Computed values

compound; system; functional; remark; result
a 5-atom Nb cluster on bare Si(100), with buckled dimers (p(2×2)); lowest heaped or upright form; r²SCAN+rVV10; an atom lies within the surface; "shortest Nb-Nb distance within the cluster 2.64 Å; shortest distance to a surface Si atom 2.44 Å; net Bader charge on the cluster 3.00 e; net Hirshfeld spin moment on the cluster 1.9 μB; adhesion energy against the free cluster frozen in this shape (positive if bound) 17.02 eV"
Nb_4/c-TaN(100) (clean surface, distorted cubic substrate); lowest flat-lying form; DFT-PBEsol; a soft, vacancy-free slab, unlike the real crystal; "shortest Nb-Nb distance within the cluster 2.57 Å; shortest distance to a surface N atom 2.03 Å; net Bader charge on the cluster 1.07 e; net Hirshfeld spin moment on the cluster 0.0 μB; adhesion energy against the free cluster frozen in this shape (positive if bound) 13.12 eV"
Nb_3 on clean GaN(10-10); lowest heaped or upright form; r²SCAN+rVV10; -; "shortest Nb-Nb distance within the cluster 2.40 Å; shortest distance to a surface N atom 1.91 Å; net Bader charge on the cluster 2.12 e; net Hirshfeld spin moment on the cluster 0.7 μB; adhesion energy against the free cluster frozen in this shape (positive if bound) 7.49 eV"
a 6-atom Nb cluster on α-cristobalite SiO2(101) with 4.9 F per nm²; lowest flat-lying form; r²SCAN+rVV10; may include a change of the surface itself; "shortest Nb-Nb distance within the cluster 2.17 Å; shortest distance to a surface F atom 2.13 Å; net Bader charge on the cluster 2.07 e; net Hirshfeld spin moment on the cluster 0.0 μB; adhesion energy against the free cluster frozen in this shape (positive if bound) 2.36 eV"